Simulation summary

Fe_Ga + H near the interface of amorphous Al2O3 on amorphous InGaZnO4, 2.3 Å into the amorphous InGaZnO4 from interface 1 by TASK (remark: one site in one model; one charge is only metastable; the glass itself may hold the carrier; the same calculation in HSE06 missed its lab check) => transition level above valence band of amorphous InGaZnO4 (+1/0) 2.70 eV